a single Co adatom on Cu(100) with Ru in a quarter of its top layer by transition-state theory on r2SCAN+rVV10 with PBEsol's prefactor (remark: not checked against measurements; the slab's magnetism may be an artefact; the added element's arrangement is assumed; the prefactor is assumed, and may be tenfold off) => adatom-surface atom exchange rate per path at 25 °C 0.047 s⁻¹, adatom-surface atom exchange rate per path at 100 °C 31 s⁻¹, adatom-surface atom exchange rate per path at 250 °C 49000 s⁻¹, adatom-surface atom exchange rate per path at 400 °C 3e+06 s⁻¹
W monomer on Mo(110) with a quarter of the first-layer atoms replaced by Cu by transition-state theory on RPBE with r2SCAN+rVV10's prefactor (remark: not checked against measurements; the added element's arrangement is assumed; the prefactor is assumed, and may be tenfold off) => adatom-surface atom exchange rate per path at 25 °C 2.9e-05 s⁻¹, adatom-surface atom exchange rate per path at 100 °C 0.071 s⁻¹, adatom-surface atom exchange rate per path at 250 °C 530 s⁻¹, adatom-surface atom exchange rate per path at 400 °C 73000 s⁻¹
Cu monomer on Al(111) with a quarter of the first-layer atoms replaced by W by transition-state theory on RPBE with r2SCAN+rVV10's prefactor (remark: not checked against measurements; the adatom is metastable, as it's lower once it enters or rearranges the surface; the added element's arrangement is assumed; the prefactor is assumed, and may be tenfold off) => adatom-surface atom exchange rate per path at 25 °C 9.6e+08 s⁻¹, adatom-surface atom exchange rate per path at 100 °C 4.4e+09 s⁻¹, adatom-surface atom exchange rate per path at 250 °C 2.5e+10 s⁻¹, adatom-surface atom exchange rate per path at 400 °C 6.6e+10 s⁻¹
Zn_1 on Au(100) by transition-state theory on RPBE with r2SCAN+rVV10's prefactor (remark: the same calculation in r2SCAN+rVV10 missed its lab check on barriers; the prefactor is assumed, and may be tenfold off; only a scale, as the barrier is under 3 kT) => adatom-surface atom exchange rate per path at 250 °C 4e+11 s⁻¹, adatom-surface atom exchange rate per path at 400 °C 7.1e+11 s⁻¹
a single Ga adatom on Fe(100) by transition-state theory on RPBE (remark: the same calculation in r2SCAN+rVV10 missed its lab check on barriers; the prefactor is assumed, and may be tenfold off) => adatom-surface atom exchange rate per path at 25 °C 33 s⁻¹, adatom-surface atom exchange rate per path at 100 °C 5700 s⁻¹, adatom-surface atom exchange rate per path at 250 °C 2e+06 s⁻¹, adatom-surface atom exchange rate per path at 400 °C 5.2e+07 s⁻¹
Ga_1 on Pt(100) by transition-state theory on r2SCAN+rVV10 (remark: this method missed its lab check on barriers; the prefactor is assumed, and may be tenfold off) => adatom-surface atom exchange rate per path at 25 °C 330 s⁻¹, adatom-surface atom exchange rate per path at 100 °C 39000 s⁻¹, adatom-surface atom exchange rate per path at 250 °C 8.7e+06 s⁻¹, adatom-surface atom exchange rate per path at 400 °C 1.8e+08 s⁻¹
a single W adatom on Ru(0001) with Mg in a quarter of its top layer by transition-state theory on r2SCAN+rVV10 with PBEsol's prefactor (remark: not checked against measurements; the program warned about an electronic state; the slab's magnetism may be an artefact; the added element's arrangement is assumed; the prefactor is assumed, and may be tenfold off) => adatom-surface atom exchange rate per path at 25 °C 5.8e-37 s⁻¹, adatom-surface atom exchange rate per path at 100 °C 3.7e-27 s⁻¹, adatom-surface atom exchange rate per path at 250 °C 5.5e-16 s⁻¹, adatom-surface atom exchange rate per path at 400 °C 8.5e-10 s⁻¹
single Ir atom adsorbed on the Ti(0001) surface at a biaxial tensile strain of 3% by transition-state theory on r2SCAN+rVV10 with PBEsol's prefactor (remark: not checked against measurements; the program warned about an electronic state; the prefactor is assumed, and may be tenfold off) => adatom-surface atom exchange rate per path at 25 °C 0.00012 s⁻¹, adatom-surface atom exchange rate per path at 100 °C 0.23 s⁻¹, adatom-surface atom exchange rate per path at 250 °C 1200 s⁻¹